Calculated properties

Crystal; System; Functional; Remark; Zr 3d5/2 core-level binding energy (CLBE, from the surface's pre-adsorption vacuum level, aligned to one measured peak) [eV]
hydroxylated (1̄11) surface of monoclinic ZrO₂ with 4.5 bridging OH groups per nm²; "surface Zr atom (bonded to 6 O, and to C of the adsorbate; 1.2 Å below the adsorbate-free surface's top heavy atom) beside intact adsorbed 1,3-dimethylimidazol-2-ylidene, coverage = 0.75/nm2"; r2SCAN ΔSCF on r2SCAN+rVV10 geometries; "its lab check passed, but had no case like this; its calibration, in a metal, may not carry over; a bond of the surface opens; less sure for a transition metal in a compound"; 186.22